Computed values

Q: What does BEEF-vdW give for Ta substituting for Nb in Nb2Cr3Si [P63/mmc] (8.33% Ta)?
A: The D(E) averaged from about 0.4 eV below to about 0.4 eV above E_F is 0.631 states/eV per atom.

Task: estimate the GAM result for trigonal Ni2AgAl3(11-20) surface [P3m1] (d_slab = 4.2 Å) (remark: doubtful).
Answer: D(E) averaged from about 0.2 eV below to about 0.2 eV above E_F 0.836 states/eV per atom

Task: estimate the r2SCAN+D3(BJ)-ATM result for the Bi_Te defect in monoclinic Cu2CdGeSe3Te [Cm] (1/4 substitution) (remark: doubtful: it includes the strain energy of another functional's geometry).
Answer: substitutional energy 1.36 eV

Task: estimate the DFT-PBEsol result for a (11-20) thin film of In2Ga2P3As (slab thickness of about 10 Å, indexed in the ordered cell, As atoms nearest the surface replaced with N).
Answer: ionization energy 5.16 eV